r2SCAN run on hexagonal LiZnGa (P-6m2, no. 187) finished: flat-surface solar absorptance = 29 %, −ε1/ε2 at 250 nm = 1.94, power reflection coefficient at 250 nm = 72 %, luminous transmittance in daylight (10 nm film) = 19 %
r2SCAN run on Bi2OS2 (P4/nmm) finished: CBM effective mass = 0.26 m_e
r2SCAN+rVV10 run on Y2BiI2 (P-3m1) finished: calculated E_gap = 0.00 eV
r2SCAN+rVV10 run on hexagonal HfS2 (P6_3mc, no. 186) finished: E_f = -1.80 eV per atom
r2SCAN run on triclinic RbAu(IO3)4 (P1, no. 1) finished: ε(0) = 7.7
PBE run on tetragonal Ti2Ni2B3C2 (I4/mmm, no. 139) finished: E_f = -0.36 eV per atom
r2SCAN+rVV10 run on orthorhombic AuTe2Cl (Cmcm, no. 63) finished: D_calc = 7.48 g/cm^3, formation energy ΔEcp relative to the most competing phases = 46 meV per atom, cohesive energy Ec = 2.84 eV per atom
HSE06 run on monoclinic Mg4SbBr5 (C2/m, no. 12) finished: calculated E_gap = 0.96 eV
r2SCAN+rVV10 run on Hg2P2Se6 (P-1) (remark: without LO-TO splitting) finished: highest Γ-point phonon frequency = 466 cm^-1
PBEsol run on cubic TiRuTe (F-43m, no. 216) finished: D_calc = 8.24 g/cm^3
r2SCAN run on trigonal La2PtO2 (P-3m1, no. 164) finished: E_f = -2.78 eV per atom
r2SCAN run on hexagonal TiTaS2 (P-6m2, no. 187) finished: phonon-limited resistivity at room temperature along the most conductive direction (r2SCAN) = 14.65 μΩ-cm, ρ_max/ρ_min over crystal directions in r2SCAN = 1.39, phonon-limited resistivity at 77 K from the Ziman formula (r2SCAN) = 1.98 μΩ-cm, temperature coefficient of the phonon-limited resistivity at room temperature in r2SCAN = 0.40 % per K, Drude mean free time of electrons at room temperature from the r2SCAN functional = 12.6 fs, Drude plasma frequency calculated with r2SCAN = 4.64 eV
r2SCAN+rVV10 run on monoclinic Ti6C3O4 (C2/m, no. 12) finished: cell volume per atom = 10.3 Å³ per atom
r2SCAN run on trigonal BaCeNi2P2 (P-3m1, no. 164) finished: calculated E_gap = 0.00 eV
the Bethe-Salpeter equation (on r2SCAN's bands) run on NaHgVO4 (Cmcm) finished: BSE binding energy of the lowest singlet exciton = 1.088 eV, ΔEST = 173.9 meV
r2SCAN run on tetragonal Co4BeGaSi2 (P4/mmm, no. 123) finished: mean linear thermal expansion coefficient at room temperature within the full quasi-harmonic approximation (r2SCAN) = 10.2 ×10⁻⁶ K⁻¹, r²SCAN fraction of the positive part of CTE(300 K) compensated by modes with γi < 0 = 0.0 %